Calculated properties

With r2SCAN+rVV10, we obtain for rhombohedral Sn<sub>2</sub>Ge<sub>4</sub>Te<sub>7</sub> (R-3m) a volume of 29 Å3/atom.